Relaxed structures from a DFT study of Ga on Zn's site in MgZn3Se4 (P-43m)

They can include metastable forms and reference structures, such as a clean host or a free molecule. Learned potentials proposed many of the starting structures, and made any amorphous part.

A periodic cell (GaMg6Se24Zn17, charge +1), relaxed in r2SCAN:
48
Lattice="-5.7376 -5.7376 5.7376 -5.7376 5.7376 5.7376 -5.7376 0 -11.4751" pbc="T T T"
Se -7.193 1.505 -7.219
Zn -8.603 -2.804 -5.754
Mg -11.463 0.024 -5.746
Mg -5.72 0.004 -5.713
Zn -8.624 2.924 -5.709
Se -7.21 -1.459 -4.259
Se -10.009 1.486 -4.269
Se -10.03 -4.229 -4.24
Se -12.934 -1.475 -4.238
Ga -11.482 -2.849 -2.861
Zn -8.588 0.034 -2.896
Zn -2.877 -0.004 -2.857
Zn -11.487 2.874 -2.858
Zn -14.377 0.031 -2.828
Zn -5.747 2.876 -2.839
Se -7.219 -4.251 -1.453
Se -15.755 -1.454 -1.455
Se -10.036 -1.471 -1.483
Se -4.277 -1.464 -1.459
Se -7.225 1.473 -1.455
Se -10.022 4.27 -1.456
Se -12.963 1.485 -1.448
Zn -8.605 -2.889 0.037
Mg -11.508 0.025 0.029
Mg -5.748 0.004 0.006
Mg -0.035 0.005 -0.002
Zn -8.615 2.87 0.019
Se -10.021 -4.254 1.492
Se -7.22 -1.463 1.472
Se -1.473 -1.471 1.474
Se -12.957 -1.45 1.496
Se -10.012 1.466 1.478
Se -4.281 1.486 1.478
Se -7.221 4.273 1.481
Zn -2.888 -0.007 2.827
Zn -5.744 -2.873 2.857
Zn -14.339 -0.007 2.928
Zn -8.612 -0.002 2.879
Zn -11.47 2.864 2.88
Zn -5.76 2.876 2.879
Se -7.213 -4.253 4.271
Se -10.013 -1.454 4.288
Se -4.277 -1.448 4.256
Se -7.215 1.469 4.279
Zn -8.637 -2.889 5.719
Zn -8.616 2.867 5.736
Mg -11.491 0.005 5.757
Se -10.004 1.468 7.21

A periodic cell (GaMg6Se24Zn17, charge -1), relaxed in r2SCAN:
48
Lattice="-5.7376 -5.7376 5.7376 -5.7376 5.7376 5.7376 -5.7376 0 -11.4751" pbc="T T T"
Se -10.014 -1.518 -7.182
Se -7.321 1.318 -7.151
Mg -5.705 -0.023 -5.762
Mg -11.393 -5.681 -5.672
Zn -8.672 2.793 -5.685
Zn -8.659 -2.944 -5.638
Se -7.158 -1.484 -4.285
Se -10.079 -4.19 -4.16
Se -10.048 1.431 -4.198
Zn -8.507 -0.003 -2.87
Zn -2.859 -0.019 -2.895
Zn -11.502 2.896 -2.836
Ga -12.393 -1.96 -1.96
Se -4.254 -1.478 -1.485
Se -12.965 1.512 -1.456
Se -7.138 1.504 -1.487
Se -9.968 4.269 -1.493
Se -9.776 -1.419 -1.408
Mg -11.459 -0.049 -0.06
Zn -8.499 -2.88 0.001
Mg -5.723 -0.007 -0.018
Zn -8.599 2.853 -0.029
Se -9.969 -4.272 1.433
Se -10.008 1.463 1.436
Se -7.19 4.261 1.439
Se -12.969 -1.482 1.472
Se -7.147 -1.467 1.496
Se -4.259 1.451 1.454
Zn -11.454 -2.849 2.806
Zn -2.903 -0.094 2.847
Zn -8.582 0.021 2.828
Zn -14.377 0.057 2.787
Zn -5.733 -2.883 2.898
Zn -11.464 2.855 2.857
Zn -5.727 2.868 2.85
Se -9.991 -1.464 4.194
Se -7.19 1.477 4.25
Se -7.193 -4.319 4.256
Se -12.894 1.432 4.253
Se -4.292 4.26 4.271
Zn -8.634 -2.908 5.655
Mg -11.434 -0.023 5.711
Mg -5.723 -0.004 5.724
Zn -8.595 2.861 5.726
Se -7.308 -1.432 7.04
Se -10.021 1.483 7.193
Se -7.192 4.26 7.168
Zn -8.61 0.011 8.577

A periodic cell (GaMg6Se24Zn17, atomic moments summing to 0.7 μB), relaxed in r2SCAN:
48
Lattice="-5.7376 -5.7376 5.7376 -5.7376 5.7376 5.7376 -5.7376 0 -11.4751" pbc="T T T"
Se -10.031 -1.482 -7.172
Se -7.298 1.398 -7.135
Zn -8.579 -2.868 -5.746
Mg -5.744 -0.006 -5.706
Zn -8.649 2.873 -5.713
Se -9.926 -4.348 -4.323
Se -7.211 -1.468 -4.247
Se -10.028 1.473 -4.24
Ga -11.481 -2.851 -2.865
Zn -8.578 0.037 -2.857
Zn -2.88 -0.005 -2.858
Zn -11.483 2.889 -2.862
Zn -5.745 -2.861 -2.84
Se -7.214 -4.266 -1.454
Se -12.937 1.475 -1.483
Se -7.194 1.504 -1.458
Se -10.016 4.282 -1.456
Se -4.284 -1.451 -1.446
Se -9.925 -1.38 -1.373
Zn -8.576 -2.863 0.045
Mg -11.485 0.041 0.031
Mg -5.755 0.015 0.011
Mg -0.014 -0.005 -0.012
Zn -8.616 2.88 0.009
Se -10.001 -4.268 1.474
Se -12.934 -1.486 1.455
Se -1.478 -1.454 1.476
Se -7.198 -1.445 1.506
Se -10.015 1.5 1.489
Se -4.279 1.471 1.473
Se -7.213 4.284 1.47
Zn -11.469 -2.868 2.858
Zn -5.761 -2.864 2.899
Zn -14.309 -0.037 2.882
Zn -8.62 0.02 2.88
Zn -2.916 -0.03 2.875
Zn -5.747 2.875 2.859
Se -7.23 -4.266 4.282
Se -10.039 -1.445 4.254
Se -7.218 1.499 4.266
Se -4.284 4.27 4.266
Zn -8.656 -2.861 5.713
Mg -5.748 0.04 5.726
Zn -8.615 2.881 5.747
Mg -11.482 0.016 5.75
Se -7.31 -1.379 7.133
Se -10.038 1.506 7.215
Zn -8.655 0.04 8.615

A periodic cell (GaMg12Se48Zn35, charge +1), relaxed in r2SCAN:
96
Lattice="5.7376 11.4751 5.7376 5.7376 5.7376 -11.4751 -5.7376 11.4751 -5.7376" pbc="T T T"
Se 1.455 18.713 -15.731
Zn 2.889 17.199 -14.299
Se 1.466 15.741 -12.943
Se 4.262 24.418 -12.947
Mg -0.002 11.476 -11.471
Zn 2.877 14.35 -11.471
Mg 0.033 17.197 -11.449
Zn 2.892 20.049 -11.447
Se 4.292 10.003 -9.994
Se 1.479 12.942 -10.004
Se 7.203 12.963 -10.006
Se -1.468 15.75 -10.011
Se 4.269 15.755 -10.01
Se 1.467 18.69 -9.997
Se 4.263 21.488 -10.015
Ga 5.742 8.616 -8.61
Zn 2.856 11.51 -8.562
Zn -0.001 14.344 -8.603
Zn 5.738 14.37 -8.605
Zn 2.875 17.214 -8.601
Zn 0.001 20.085 -8.584
Zn 5.733 20.081 -8.61
Zn 2.864 22.951 -8.607
Zn 5.733 25.809 -8.609
Se 4.296 7.236 -7.218
Se 1.468 10.015 -7.209
Se 7.188 9.998 -7.222
Se -1.48 12.948 -7.199
Se 4.276 12.964 -7.204
Se 1.467 15.746 -7.213
Se 7.208 15.758 -7.206
Se 4.267 18.691 -7.207
Se 1.472 21.488 -7.205
Se 7.213 21.488 -7.203
Se 4.27 24.418 -7.208
Zn -2.841 14.402 -5.766
Mg 11.448 17.203 -5.759
Zn 8.585 20.051 -5.764
Mg 0.001 5.745 -5.743
Zn 2.857 8.663 -5.71
Mg -0.001 11.487 -5.733
Mg 5.708 11.506 -5.714
Zn 8.596 14.347 -5.75
Zn 2.864 14.359 -5.734
Mg 0.008 17.222 -5.744
Mg 5.732 17.22 -5.741
Zn 2.864 20.081 -5.737
Zn 2.872 25.818 -5.744
Se 1.479 7.221 -4.283
Se -1.483 10.025 -4.27
Se 4.279 10.016 -4.255
Se 7.209 12.947 -4.275
Se 1.472 12.95 -4.272
Se 10.008 15.743 -4.276
Se -1.461 15.752 -4.264
Se 4.27 15.751 -4.27
Se 1.466 18.686 -4.268
Se 7.205 18.693 -4.265
Se 4.263 21.488 -4.266
Zn 2.876 5.752 -2.876
Zn -0.001 8.62 -2.876
Zn 2.869 11.491 -2.862
Zn 0.018 14.351 -2.866
Zn 5.739 14.35 -2.876
Zn 2.865 17.216 -2.874
Zn 8.593 17.199 -2.906
Zn -0.005 20.087 -2.878
Zn 5.719 20.088 -2.868
Zn 2.858 22.955 -2.874
Se 1.467 4.282 -1.482
Se -1.468 7.212 -1.472
Se 4.264 7.21 -1.464
Se 1.468 10.014 -1.478
Se -1.463 12.954 -1.468
Se 4.277 12.953 -1.472
Se 1.472 15.749 -1.473
Se 7.221 15.76 -1.475
Se 4.266 18.688 -1.47
Se 1.464 21.49 -1.465
Mg 0.034 5.774 -0.025
Zn 2.87 8.624 -0.008
Mg 0.01 11.479 0.001
Mg 5.738 11.48 -0.001
Zn 2.87 14.346 -0.009
Mg 0.006 17.216 -0.006
Zn 2.864 20.083 -0.005
Se 4.267 10.013 1.467
Se 1.467 12.956 1.463
Se 7.207 12.955 1.464
Se 4.271 15.751 1.46
Se 1.468 18.685 1.468
Zn 2.889 5.769 2.828
Zn 2.862 11.477 2.855
Zn 5.734 14.351 2.851
Zn 2.873 17.212 2.859
Se 4.271 12.951 4.26

A periodic cell (GaMg12Se48Zn35, charge -1), relaxed in r2SCAN:
96
Lattice="5.7376 11.4751 5.7376 5.7376 5.7376 -11.4751 -5.7376 11.4751 -5.7376" pbc="T T T"
Mg 0.064 17.277 -17.11
Se 1.389 18.771 -15.617
Zn 2.801 17.28 -14.393
Zn -0.016 14.358 -14.33
Se 4.244 12.937 -12.912
Se 1.468 15.747 -12.943
Mg 5.744 11.469 -11.464
Zn 2.835 14.343 -11.463
Mg -0.004 17.197 -11.461
Mg 5.73 17.201 -11.456
Mg 5.727 22.957 -11.454
Zn 2.932 20.081 -11.449
Se 4.173 10.041 -10.117
Se 7.208 12.937 -9.978
Se 1.413 12.972 -9.992
Se -1.498 15.747 -9.985
Se 4.253 15.74 -9.996
Se 1.464 18.691 -10.001
Se 7.196 18.664 -9.979
Se 4.288 21.494 -9.957
Se 7.2 24.427 -9.988
Zn -2.859 11.481 -8.572
Zn 2.843 11.496 -8.618
Zn 5.721 14.342 -8.593
Zn -0.046 14.35 -8.579
Zn 2.848 17.206 -8.6
Zn 8.613 17.198 -8.585
Zn 5.725 20.071 -8.589
Zn 8.588 22.944 -8.586
Zn 2.847 22.96 -8.606
Ga 4.821 9.52 -7.656
Se 1.435 9.994 -7.191
Se 7.418 10.063 -7.154
Se -1.479 12.949 -7.174
Se 4.246 12.982 -7.188
Se 7.197 15.738 -7.196
Se 1.449 15.753 -7.199
Se 10.006 18.647 -7.18
Se 4.257 18.666 -7.191
Se 1.462 21.48 -7.193
Se 7.17 21.476 -7.204
Se 4.25 24.422 -7.193
Se 4.138 7.063 -7.134
Mg 5.73 11.412 -5.779
Zn 8.569 20.052 -5.763
Zn -2.871 8.627 -5.711
Zn 2.816 8.56 -5.67
Mg -0.02 11.468 -5.721
Zn 8.595 14.331 -5.722
Zn 2.843 14.354 -5.723
Mg -0.005 17.212 -5.718
Mg 5.721 17.195 -5.722
Zn 2.86 20.076 -5.728
Mg 5.718 22.95 -5.726
Zn -2.936 14.257 -5.634
Se 1.462 12.933 -4.254
Se 7.168 12.929 -4.274
Se -1.452 15.733 -4.276
Se 9.993 15.738 -4.271
Se 1.464 18.69 -4.251
Se 7.178 18.667 -4.258
Se 4.254 21.477 -4.257
Se 1.407 7.183 -4.202
Se -1.484 10.016 -4.239
Se 4.24 9.999 -4.21
Se 4.249 15.74 -4.244
Zn -0.022 14.337 -2.854
Zn 5.713 14.314 -2.858
Zn 8.548 17.145 -2.867
Zn -2.788 17.235 -2.859
Zn -0.017 2.86 -2.823
Zn 2.836 5.713 -2.827
Zn -0.053 8.607 -2.839
Zn 5.719 8.6 -2.85
Zn 2.849 11.464 -2.835
Zn 2.85 17.205 -2.847
Zn 0.025 20.121 -2.842
Zn 5.716 20.072 -2.85
Se -1.453 12.917 -1.455
Se -1.427 18.728 -1.45
Se 1.467 4.238 -1.432
Se 4.26 7.192 -1.449
Se 1.446 9.988 -1.444
Se 4.244 12.94 -1.438
Se 1.45 15.74 -1.446
Se 7.146 15.706 -1.443
Se 4.246 18.673 -1.446
Se 1.471 21.51 -1.435
Zn 2.855 8.593 0.014
Mg 5.733 11.476 0.013
Zn 2.843 14.34 0.025
Zn 8.585 14.339 0.019
Mg 5.711 17.202 0.026
Se 4.266 10 1.473
Se 7.193 12.937 1.497
Se 4.249 15.729 1.497

A periodic cell (GaMg12Se48Zn35, atomic moments summing to 0.7 μB), relaxed in r2SCAN:
96
Lattice="5.7376 11.4751 5.7376 5.7376 5.7376 -11.4751 -5.7376 11.4751 -5.7376" pbc="T T T"
Zn -0.004 14.347 -14.344
Se 1.472 15.753 -12.95
Se 4.269 18.681 -12.941
Mg 0.003 11.477 -11.475
Zn 2.861 14.343 -11.479
Mg -0.005 17.193 -11.457
Zn 2.907 20.085 -11.441
Se 4.196 10.077 -10.066
Se 1.453 12.965 -10.01
Se -1.479 15.738 -9.99
Se 4.268 15.736 -10.011
Se 1.472 18.683 -10.015
Se 4.291 21.49 -9.983
Ga 5.745 8.603 -8.603
Zn 2.829 11.495 -8.606
Zn -0.002 14.347 -8.609
Zn 5.731 14.333 -8.607
Zn 2.868 17.203 -8.615
Zn 0 20.076 -8.611
Zn 5.734 20.067 -8.605
Zn 2.87 22.954 -8.606
Se 1.468 10.001 -7.208
Se -1.445 12.932 -7.228
Se 4.264 12.931 -7.208
Se 1.472 15.74 -7.21
Se 7.207 15.738 -7.212
Se 4.267 18.67 -7.21
Se 10.009 18.685 -7.193
Se 1.472 21.479 -7.212
Se 7.189 21.481 -7.226
Se 4.268 24.423 -7.201
Se 4.188 7.149 -7.136
Se 7.294 10.079 -7.142
Zn -2.83 14.333 -5.769
Zn 8.577 20.084 -5.757
Zn 2.865 2.869 -5.732
Mg 0 5.736 -5.73
Zn 2.831 8.602 -5.71
Mg 0.002 11.472 -5.738
Mg 5.741 11.493 -5.715
Zn 2.866 14.337 -5.74
Zn 8.604 14.344 -5.735
Mg 0.003 17.207 -5.741
Mg 5.737 17.206 -5.736
Zn 2.873 20.077 -5.744
Se -1.442 9.982 -4.277
Se 4.267 10 -4.276
Se -4.177 12.882 -4.333
Se 1.469 12.941 -4.269
Se 7.204 12.962 -4.253
Se -1.472 15.742 -4.269
Se 4.263 15.738 -4.268
Se 10.002 15.753 -4.266
Se 1.475 18.675 -4.279
Se 7.211 18.678 -4.268
Se 4.273 21.478 -4.273
Se 1.456 7.195 -4.246
Zn -2.869 5.736 -2.868
Zn 2.858 5.725 -2.861
Zn 0.005 8.598 -2.866
Zn -2.828 11.44 -2.874
Zn 2.862 11.462 -2.871
Zn -0.001 14.341 -2.872
Zn 5.718 14.336 -2.857
Zn -2.822 17.247 -2.863
Zn 2.865 17.206 -2.87
Zn 8.576 17.184 -2.86
Zn 0.017 20.084 -2.885
Zn 5.738 20.076 -2.872
Zn 2.872 22.944 -2.874
Se 1.467 4.256 -1.456
Se -1.474 7.219 -1.475
Se 4.269 7.2 -1.473
Se 1.469 9.999 -1.468
Se 4.256 12.929 -1.466
Se 1.467 15.741 -1.47
Se 7.183 15.724 -1.461
Se -1.438 18.713 -1.463
Se 4.272 18.674 -1.471
Se 1.481 21.471 -1.484
Mg 0.001 5.758 -0.02
Zn 2.87 8.599 -0.005
Mg 0.005 11.471 0.002
Mg 5.74 11.472 0
Zn 2.867 14.341 -0.003
Mg 0.007 17.217 0.003
Zn 2.875 20.077 -0.007
Mg 0.012 22.931 -0.015
Se 1.474 7.199 1.473
Se 4.268 10.002 1.466
Se 1.472 12.941 1.471
Se 7.207 12.941 1.471
Se 4.264 15.741 1.471
Se 1.473 18.689 1.471
Zn 2.877 11.473 2.872
Zn 5.737 14.34 2.867

A periodic cell (GaMg6Se24Zn17, charge +1), relaxed in HSE06:
48
Lattice="-5.7376 -5.7376 5.7376 -5.7376 5.7376 5.7376 -5.7376 0 -11.4751" pbc="T T T"
Se -7.191 1.499 -7.21
Zn -8.603 -2.809 -5.752
Mg -11.461 0.025 -5.748
Mg -5.715 0.005 -5.714
Zn -8.626 2.927 -5.707
Se -7.205 -1.45 -4.269
Se -10.012 1.481 -4.275
Se -10.04 -4.238 -4.247
Se -12.927 -1.47 -4.245
Ga -11.483 -2.855 -2.859
Zn -5.728 -2.864 -2.863
Zn -8.593 0.031 -2.896
Zn -2.88 -0.003 -2.857
Zn -11.483 2.879 -2.861
Zn -14.373 0.031 -2.823
Zn -5.75 2.877 -2.833
Se -7.206 -4.256 -1.46
Se -10.043 -1.468 -1.471
Se -4.282 -1.459 -1.455
Se -12.953 1.484 -1.446
Se -7.225 1.464 -1.449
Se -10.025 4.27 -1.449
Zn -8.603 -2.9 0.034
Mg -11.509 0.026 0.031
Mg -5.744 0.004 0.005
Mg -0.04 0.004 -0.001
Zn -8.614 2.873 0.021
Se -10.029 -4.257 1.493
Se -7.22 -1.456 1.459
Se -1.469 -1.468 1.469
Se -12.955 -1.442 1.495
Se -10.015 1.462 1.472
Se -4.289 1.484 1.477
Se -7.215 4.279 1.478
Zn -2.887 -0.004 2.823
Zn -5.743 -2.862 2.854
Zn -14.346 -0.006 2.931
Zn -8.615 -0.002 2.879
Zn -5.764 2.875 2.883
Se -7.202 -4.26 4.264
Se -10.013 -1.454 4.299
Se -4.275 -1.441 4.263
Se -7.216 1.462 4.286
Se -4.289 4.288 4.288
Zn -8.63 -2.901 5.72
Zn -8.618 2.872 5.736
Mg -11.491 0.005 5.755
Se -10.007 1.463 7.208

A periodic cell (GaMg6Se24Zn17, charge -1), relaxed in HSE06:
48
Lattice="-5.7376 -5.7376 5.7376 -5.7376 5.7376 5.7376 -5.7376 0 -11.4751" pbc="T T T"
Se -10.017 -1.515 -7.169
Se -7.309 1.315 -7.152
Mg -5.704 -0.024 -5.758
Mg -11.381 -5.679 -5.674
Zn -8.667 2.793 -5.685
Zn -8.659 -2.952 -5.64
Se -7.165 -1.48 -4.29
Se -10.05 1.426 -4.204
Se -10.097 -4.177 -4.15
Zn -8.509 0.004 -2.867
Zn -2.854 -0.018 -2.898
Zn -11.5 2.891 -2.837
Ga -12.382 -1.966 -1.965
Se -4.253 -1.473 -1.482
Se -12.957 1.499 -1.455
Se -7.13 1.501 -1.481
Se -9.975 4.278 -1.493
Se -9.777 -1.424 -1.406
Mg -11.46 -0.052 -0.061
Zn -8.497 -2.889 0.005
Mg -5.724 -0.009 -0.02
Zn -8.602 2.853 -0.036
Se -9.976 -4.276 1.433
Se -10.01 1.46 1.434
Se -7.19 4.256 1.432
Se -12.965 -1.479 1.461
Se -7.142 -1.464 1.49
Se -4.272 1.451 1.452
Zn -11.456 -2.848 2.807
Zn -2.91 -0.087 2.849
Zn -8.589 0.012 2.828
Zn -14.382 0.059 2.781
Zn -5.737 -2.882 2.905
Zn -11.465 2.856 2.857
Zn -5.725 2.876 2.856
Se -10 -1.464 4.208
Se -7.189 1.467 4.245
Se -7.189 -4.328 4.268
Se -12.894 1.423 4.251
Se -4.276 4.266 4.274
Zn -8.636 -2.911 5.66
Mg -11.441 -0.026 5.714
Mg -5.723 0 5.722
Zn -8.587 2.862 5.723
Se -7.3 -1.429 7.041
Se -10.033 1.491 7.183
Se -7.184 4.274 7.166
Zn -8.613 0.024 8.572

A periodic cell (GaMg6Se24Zn17, net moment 1 μB), relaxed in HSE06:
48
Lattice="-5.7376 -5.7376 5.7376 -5.7376 5.7376 5.7376 -5.7376 0 -11.4751" pbc="T T T"
Se -10.038 -1.481 -7.171
Se -7.284 1.402 -7.136
Zn -8.586 -2.866 -5.742
Mg -5.742 -0.013 -5.713
Zn -8.649 2.872 -5.716
Se -9.951 -4.337 -4.32
Se -7.21 -1.468 -4.249
Se -10.033 1.469 -4.242
Ga -11.484 -2.845 -2.857
Zn -8.576 0.038 -2.86
Zn -2.877 0.001 -2.86
Zn -11.485 2.883 -2.859
Zn -5.745 -2.859 -2.84
Se -7.215 -4.269 -1.451
Se -12.94 1.468 -1.475
Se -7.183 1.503 -1.464
Se -10.013 4.287 -1.463
Se -9.93 -1.381 -1.382
Se -4.281 -1.449 -1.448
Zn -8.574 -2.854 0.038
Mg -11.479 0.035 0.027
Mg -5.753 0.013 0.009
Mg -0.021 -0.011 -0.006
Zn -8.611 2.881 -0.001
Se -12.934 -1.482 1.447
Se -10.003 -4.271 1.459
Se -1.484 -1.455 1.481
Se -7.192 -1.443 1.504
Se -10.015 1.5 1.484
Se -4.281 1.468 1.471
Se -7.213 4.287 1.466
Zn -11.463 -2.862 2.849
Zn -5.766 -2.865 2.903
Zn -14.315 -0.027 2.871
Zn -8.615 0.024 2.876
Zn -2.917 -0.028 2.882
Zn -5.747 2.879 2.858
Se -7.231 -4.269 4.295
Se -10.037 -1.442 4.253
Se -7.212 1.495 4.269
Se -4.286 4.273 4.27
Zn -8.658 -2.854 5.717
Mg -11.482 0.012 5.747
Mg -5.752 0.034 5.732
Zn -8.618 2.879 5.749
Se -7.3 -1.385 7.141
Se -10.046 1.504 7.214
Zn -8.656 0.037 8.613

A periodic cell (GaMg6Se24Zn17, charge +1), relaxed in DD-RSH-CAM:
48
Lattice="-5.7376 -5.7376 5.7376 -5.7376 5.7376 5.7376 -5.7376 0 -11.4751" pbc="T T T"
Se -7.199 -1.461 -10.01
Se -7.178 1.503 -7.215
Zn -8.605 -2.813 -5.749
Mg -11.461 0.02 -5.745
Mg -5.716 0.008 -5.718
Zn -8.625 2.923 -5.71
Se -7.199 -1.443 -4.277
Se -10.017 1.473 -4.282
Se -10.054 -4.234 -4.242
Se -12.912 -1.475 -4.241
Ga -11.483 -2.858 -2.859
Zn -5.729 -2.863 -2.865
Zn -8.596 0.029 -2.894
Zn -2.88 0.001 -2.857
Zn -11.482 2.876 -2.861
Zn -14.37 0.028 -2.825
Zn -5.751 2.878 -2.832
Se -7.2 -4.261 -1.455
Se -10.058 -1.473 -1.476
Se -4.288 -1.452 -1.449
Se -12.948 1.476 -1.44
Se -7.22 1.457 -1.444
Se -10.032 4.277 -1.445
Zn -8.606 -2.898 0.031
Mg -11.509 0.022 0.028
Mg -5.744 0.005 0.006
Mg -0.039 0.007 0.003
Zn -8.615 2.873 0.02
Se -10.036 -4.261 1.486
Se -7.216 -1.451 1.452
Se -12.951 -1.437 1.488
Se -10.022 1.454 1.464
Se -4.295 1.479 1.472
Se -7.209 4.285 1.473
Zn -2.885 0 2.826
Zn -5.742 -2.861 2.853
Zn -14.348 -0.001 2.927
Zn -8.614 0 2.879
Zn -5.764 2.876 2.885
Se -7.194 -4.264 4.272
Se -10.017 -1.449 4.306
Se -4.28 -1.435 4.27
Se -7.209 1.455 4.294
Se -4.295 4.295 4.296
Zn -8.628 -2.899 5.723
Zn -8.617 2.873 5.737
Mg -11.491 0.006 5.754
Se -10.011 1.456 7.203

A periodic cell (GaMg6Se24Zn17, charge -1), relaxed in DD-RSH-CAM:
48
Lattice="-5.7376 -5.7376 5.7376 -5.7376 5.7376 5.7376 -5.7376 0 -11.4751" pbc="T T T"
Se -10.02 -1.506 -7.165
Se -7.286 1.318 -7.158
Mg -11.459 -0.003 -5.751
Mg -5.703 -0.025 -5.762
Mg -11.38 -5.674 -5.67
Zn -8.66 2.795 -5.69
Zn -8.667 -2.95 -5.633
Se -7.159 -1.474 -4.296
Se -10.057 1.424 -4.211
Se -10.128 -4.163 -4.137
Zn -8.515 0.004 -2.873
Zn -2.854 -0.017 -2.899
Zn -11.5 2.895 -2.837
Ga -12.372 -1.976 -1.974
Se -4.259 -1.468 -1.476
Se -7.126 1.491 -1.476
Se -9.976 4.285 -1.488
Se -9.796 -1.431 -1.413
Se -12.954 1.501 -1.447
Mg -11.466 -0.055 -0.065
Zn -8.502 -2.893 0.002
Mg -5.723 -0.009 -0.019
Zn -8.602 2.85 -0.036
Se -9.984 -4.283 1.428
Se -4.276 1.445 1.449
Se -10.02 1.452 1.426
Se -7.185 4.261 1.424
Se -12.961 -1.471 1.461
Se -7.138 -1.46 1.481
Zn -11.456 -2.849 2.809
Zn -2.903 -0.082 2.848
Zn -8.589 0.014 2.827
Zn -14.39 0.07 2.779
Zn -5.737 -2.883 2.906
Zn -11.466 2.855 2.857
Zn -5.726 2.877 2.857
Se -10.002 -1.46 4.217
Se -7.182 -4.336 4.273
Se -12.89 1.415 4.256
Se -7.182 1.459 4.251
Se -4.284 4.273 4.281
Zn -8.63 -2.914 5.664
Mg -11.44 -0.026 5.715
Zn -8.587 2.859 5.723
Se -7.279 -1.435 7.044
Se -10.036 1.482 7.181
Se -7.177 4.28 7.157
Zn -8.606 0.021 8.576

A periodic cell (GaMg6Se24Zn17, net moment 1 μB), relaxed in DD-RSH-CAM:
48
Lattice="-5.7376 -5.7376 5.7376 -5.7376 5.7376 5.7376 -5.7376 0 -11.4751" pbc="T T T"
Se -10.044 -1.474 -7.165
Se -7.266 1.404 -7.138
Zn -8.59 -2.867 -5.739
Mg -5.743 -0.012 -5.714
Zn -8.646 2.872 -5.719
Se -9.968 -4.334 -4.317
Se -7.204 -1.463 -4.255
Se -10.038 1.463 -4.25
Ga -11.485 -2.846 -2.856
Zn -8.58 0.037 -2.861
Zn -2.877 0.003 -2.86
Zn -11.485 2.882 -2.859
Zn -5.745 -2.859 -2.839
Se -12.934 1.462 -1.468
Se -7.178 1.496 -1.459
Se -10.02 4.293 -1.457
Se -7.211 -4.276 -1.446
Se -9.946 -1.383 -1.385
Se -4.287 -1.443 -1.441
Zn -8.577 -2.855 0.036
Mg -11.479 0.033 0.025
Mg -5.753 0.013 0.01
Mg -0.02 -0.01 -0.004
Zn -8.612 2.88 -0.001
Se -12.928 -1.475 1.441
Se -10.009 -4.278 1.452
Se -7.187 -1.438 1.497
Se -1.477 -1.448 1.476
Se -10.022 1.494 1.478
Se -4.285 1.462 1.466
Se -7.208 4.293 1.459
Zn -11.463 -2.862 2.849
Zn -5.766 -2.865 2.903
Zn -14.318 -0.023 2.87
Zn -8.615 0.025 2.876
Zn -2.914 -0.024 2.883
Zn -5.746 2.878 2.858
Se -7.224 -4.276 4.302
Se -10.042 -1.436 4.26
Se -7.205 1.489 4.276
Se -4.292 4.278 4.276
Zn -8.655 -2.854 5.719
Mg -11.482 0.012 5.747
Mg -5.752 0.032 5.734
Zn -8.617 2.878 5.75
Se -7.284 -1.387 7.143
Se -10.051 1.496 7.209
Zn -8.652 0.036 8.614
